Simulation summary

LDA predicts that rhombohedral InScO$_{3}$ (space group R3c, #161) has a formation energy from the elements of -2.9 eV atom⁻¹.